TaNb5N6 (R32), at 6 GPa
functional: DFT (PBE)
relative change in volume ΔV/V_0: -1.808 %

NbSiC2 (No. 186), at 20 GPa
functional: DFT (PBEsol)
relative change in volume ΔV/V_0: -8.110 %

tetragonal PTO (No. 99), at 8 GPa
functional: DFT (PBE)
relative change in volume ΔV/V_0: -13.35 %

As2OTe2 (P4/nmm), at 6 GPa
functional: PBE+D3(BJ)
relative change in volume ΔV/V_0: -7.878 %

ordered Hf0.25Zr0.75O2 (No. 123), at 7.5 GPa
functional: DFT (PBEsol)
relative change in volume ΔV/V_0: -2.696 %

bismuth sodium titanate (NaBiTi2O6) (No. 99), at 4 GPa
functional: DFT-LDA
relative change in volume ΔV/V_0: -3.119 %

SrFe2ZrO6 (P4/mmm), at 16 GPa
functional: DFT (PBEsol)
relative change in volume ΔV/V_0: -7.093 %

BiRuLa2O6 (No. 146), at 10 GPa
functional: DFT (PBE)
remark: doubtful: the cells may differ in a second way, such as a distortion that only some of them made, so their differences needn't come from the stated change
relative change in volume ΔV/V_0: -9.457 %